Calculated properties

Formula & Space group & Case & Functional & Remark & Result \\
\hline
W$_2$IrCu & I4/mmm & - & HSE06 & - & average DOS within approximately ±0.2 eV of the Fermi level 0.737 states/eV per atom; mean magnitude of the group velocity on the Fermi surface 4.255 10⁵ m/s; single-crystal elastic constant C11 330.5 GPa; single-crystal elastic constant C12 337.5 GPa; single-crystal elastic constant C13 231.4 GPa; single-crystal elastic constant C33 425.4 GPa \\
NaRuPb$_2$O$_6$ & R3 & - & MACE-MPA-0 (machine-learned potential) & - & bulk modulus 49 GPa \\
HfS$_6$TiZr & No. 8 & -1.2% [010] uniaxial strain & DD-RSH-CAM & - & calculated bandgap 1.4 eV \\
Cs$_2$Li$_4$AsSb & Pmm2 & - & PBEsol+D3(BJ)+SOC & without LO-TO splitting & highest Γ-point phonon frequency 455 cm^-1 \\
Ni4AuIn3 & P4/mmm & - & LDA & - & average DOS within approximately ±0.2 eV of the Fermi level 0.531 states/eV per atom \\
NaYOsH6 & F-43m & at 4 GPa & r2SCAN & - & a 6.914 Å; mass density 6.193 g/cc; mean nearest-neighbour distance 1.868 Å; shortest center-to-vertex distance in the Os coordination polyhedron 1.703 Å; largest Os–ligand distance in the first coordination shell 1.703 Å; volume change -4.815 % \\
GaAl$_2$BP$_4$ & R3m & - & r2SCAN+SOC & - & average volume per atom 18 A^3/atom \\
Hf$_2$MoN & Immm & - & optB86b-vdW & - & average DOS within approximately ±0.2 eV of the Fermi level 0.667 states/eV per atom; mean magnitude of the group velocity on the Fermi surface 2.973 10⁵ m/s \\
TiTa$_4$Mo & C2/m & -0.75% [100] uniaxial strain & EAM (force field) & - & lowest Γ-point phonon frequency excluding acoustic modes (imaginary reported as negative) 79.66 cm^-1 \\
InGaS$_2$ & C2/c & - & MACE-MPA-0 (machine-learned potential) & without LO-TO splitting & highest Γ-point phonon frequency 338 cm^-1 \\
NaMgTlF$_4$ & I4mm & - & r2SCAN & - & CBM effective mass 0.56 m_e \\
RbCaAt$_3$ & P6$_3$/mmc & constrained to the CsCaAt$_3$ lattice & LDA (VWN) & - & calculated bandgap 2.2 eV \\